Calculated properties

Within HSE06, GaZn2CuTe4 (space group I-42m) (remark: without LO-TO splitting) is found to have a top optical phonon of 203 cm⁻¹.
Y2MgSiO6 (space group I4/m) was studied in SevenNet-0 (machine-learned potential) (remark: without LO-TO splitting), where its top optical phonon equals 796 cm⁻¹.
HfTaB4 (space group Pmmm) was studied in SevenNet-l3i5 (machine-learned potential) (remark: without LO-TO splitting), where its top optical phonon equals 800 cm⁻¹.
Within GAM, ZnHgTe2 (space group I-42d) (at p = 4.5 GPa) (remark: without LO-TO splitting) is found to have a top optical phonon of 183 cm⁻¹.